First-principles data

| crystal | space group | theory | result |
|---|---|---|---|
| Pd3Pt4Sn | Pmma, orthorhombic | DFT-r2SCAN | electronic density of states N(EF) with SO coupling 0.89 per eV per atom |
| TaNbW4 | P-3m1, trigonal | DFT-r2SCAN | electronic density of states N(EF) with SO coupling 0.39 per eV per atom; cohesive energy Ec including the spin-orbit interaction 7.44 eV atom⁻¹ |